{"compound": "yttrium scandium indium nitride YScInN3", "space_group": "Imm2", "method": "PBEsol", "remark": "without LO-TO splitting", "maximum zone-center phonon frequency (no LO-TO splitting) [cm-1]": 532}
{"compound": "HfTi2SiO8", "space_group": "Pmmm", "system": "at 2.5 GPa", "method": "PBE", "atomic volume [A^3/atom]": 10.5}
{"compound": "In2SeS", "space_group": "P-6m2", "system": "P-6m2 order with 0% unlike pairs", "method": "r2SCAN+D3(BJ)-ATM", "ΔE relative to the P-6m2 ordered structure (33% unlike pairs) [meV atom⁻¹]": -0.571}
{"compound": "TiP (titanium phosphide)", "space_group": "P63/mmc", "method": "MACE-MPA-0 (machine-learned potential)", "formation enthalpy [eV per atom]": -1.18, "experimental value": "formation enthalpy = -282.8 kJ/mol (298 K, relative to red phosphorus)"}
{"compound": "intermetallic Ti2Ta", "space_group": "P3m1", "method": "EAM (force field)", "C44 [GPa]": 37.10}
{"compound": "Cs2LiVS4", "space_group": "Fddd", "system": "+2.4% uniaxial strain along [010]", "method": "GLLB-SC", "hole effective mass mh* harmonically averaged over directions [m_e]": 2.712}
{"compound": "ScFeGe", "space_group": "P-62m", "method": "MS2", "magnetization M [μB/atom]": 0.75}
{"compound": "magnesium zinc oxide Mg4Zn3O7", "space_group": "R3m", "method": "PBE", "unit-cell parameter a [Å]": 3.033, "c-axis lattice parameter [Å]": 51.91, "density [g cm⁻³]": 4.882, "average nearest-neighbor distance [Å]": 2.134, "shortest O–X distance (X in the first shell) [Å]": 2.118, "longest O bond length in the first coordination shell [Å]": 2.170}
{"compound": "titanium vanadium oxide TiVO4", "space_group": "Cmmm", "method": "PBE", "formation enthalpy [eV per atom]": -2.67}
{"compound": "Sr2HgB2O6", "space_group": "R-3m", "method": "MACE-MPA-0 (machine-learned potential)", "arithmetic mean of the Voigt and Reuss shear moduli [GPa]": 20.50, "Hill-averaged Young's modulus [GPa]": 57.14, "C11 [GPa]": 168.3, "C12 [GPa]": 85.48, "C13 [GPa]": 50.76, "C33 [GPa]": 119.0}
{"compound": "tungsten molybdenum silicide W2MoSi6", "space_group": "C222", "system": "+2.4% biaxial strain in the (001) plane", "method": "PBE", "atomic volume [A^3/atom]": 14.0}
{"compound": "gadolinium yttrium oxide GdYO3", "space_group": "P3m1", "method": "MACE-MPA-0+D3(BJ) (machine-learned potential)", "formation enthalpy [eV per atom]": -3.72}
{"compound": "ordered Hf0.4Zr0.6N", "space_group": "R-3m", "method": "PBE", "atomic volume [A^3/atom]": 12.0}
{"compound": "KSbO3", "space_group": "Pnma", "system": "-1.2% biaxial strain in the (100) plane", "method": "PET-OMAD-S (machine-learned potential)", "remark": "doubtful", "strain energy [meV atom⁻¹]": 3.806, "⟨σ∥⟩ (tension positive) [GPa]": -4.102}
{"compound": "BaSb2O6 (barium antimonate)", "space_group": "P-31m", "method": "GW (G0W0 from PBE)", "calculated minimum direct energy gap [eV]": 4.892}
{"compound": "ordered Ge0.75Si0.25O2", "space_group": "C2/m", "system": "-2.4% uniaxial strain along [001]", "method": "rigid-ion Morse (force field)", "atomic volume [A^3/atom]": 9.0}
{"compound": "Co", "space_group": "Fm-3m", "method": "PBEsol", "remark": "doubtful", "density [g cm⁻³]": 9.440, "experimental value": "density = 8.8 g/cm³ (fcc, 298 K)"}
{"compound": "ordered Ta0.5Nb0.5As0.25P0.75", "space_group": "C2", "method": "PBEsol", "atomic volume [A^3/atom]": 15.9}
{"compound": "In2Ga2As3Sb", "space_group": "Cm", "method": "SCAN", "remark": "doubtful: it includes the strain energy of another functional's geometry", "formation enthalpy [eV per atom]": -0.25}
{"compound": "ordered Cd0.5Mg0.5F2", "space_group": "Cmmm", "method": "PBEsol", "formation enthalpy [eV per atom]": -2.80}
{"compound": "ruthenium cobalt silicide RuCo3Si8", "space_group": "Cmmm", "method": "GFN1-xTB (tight binding)", "atomic volume [A^3/atom]": 14.4}
{"compound": "Hg3STe2", "space_group": "P3m1", "system": "+1.5% uniaxial strain along [0001]", "method": "Stillinger-Weber (force field)", "strain energy [meV atom⁻¹]": 1.136, "uniaxial tensile stress (negative in compression) [GPa]": 0.798}
{"compound": "ordered InGa0.5Al0.5O3", "space_group": "P-6m2", "method": "PBE", "formation enthalpy [eV per atom]": -1.97}
{"compound": "Pb2ZrTiO6", "space_group": "P4/mmm", "method": "HSEsol", "calculated minimum direct energy gap [eV]": 2.776}
{"compound": "Fe3Rh3AsP2", "space_group": "Pm", "system": "+1.5% uniaxial strain along [010]", "method": "PBE", "near-Fermi-level density of states (DOS, window half-width ≈ 0.2 eV) [states/eV per atom]": 0.681, "near-EF spin polarization [%]": -75.00, "largest local spin magnetic moment μ_spin [μB]": 2.463, "strain energy [meV atom⁻¹]": 0.770, "uniaxial tensile stress (negative in compression) [GPa]": 1.407}
{"compound": "ordered InTe0.25Se0.25S0.5", "space_group": "P3m1", "method": "MACE-MPA-0+D3(BJ) (machine-learned potential)", "formation enthalpy [eV per atom]": -0.46}
{"compound": "Mg4ZrGeO8", "space_group": "C2/m", "method": "SevenNet-l3i5 (machine-learned potential)", "frequency of the lowest Γ-point optical mode (negative values denote imaginary frequencies) [cm-1]": 97.74}
{"compound": "CSi2", "space_group": "C2/m", "system": "-0.8% biaxial strain in the (100) plane", "method": "CHGNet 0.3.0 (machine-learned potential)", "atomic volume [A^3/atom]": 13.2}
{"compound": "manganese nickel phosphide MnNi2P", "space_group": "Fm-3m", "method": "r2SCAN", "atomic volume [A^3/atom]": 11.3}
{"compound": "W2S3Te", "space_group": "Imm2", "method": "PBE+D3(BJ)", "remark": "doubtful", "hole effective mass mh* harmonically averaged over directions [m_e]": 0.825}
{"compound": "AlInN2", "space_group": "P3m1", "method": "LDA", "remark": "doubtful", "mean clamped-ion dielectric constant": 6.127, "isotropically averaged refractive index n(λ → ∞)": 2.475}
{"compound": "PdS (palladium sulfide)", "space_group": "Fm-3m", "method": "MACE-MPA-0 (machine-learned potential)", "formation enthalpy [eV per atom]": -0.15, "experimental value": "PdS (P42/m): formation enthalpy = -75 kJ/mol"}